fivefold-coordinated site on ScF₃(100), top Sc atom (originally bonded to 5 F) carrying 3 C2H5 (the surface has 3 F fewer), cell area 1.62 nm² by r²SCAN+rVV10 (remark: includes a rearrangement of the surface) → Bader charge of the Sc atom 2.09 e, total Bader charge of the ligands -1.62 e, outward displacement of the Sc atom 0.01 Å, length of the Sc atom's shortest bond to the surface 2.01 Å, number of the Sc atom's remaining bonds to the surface 3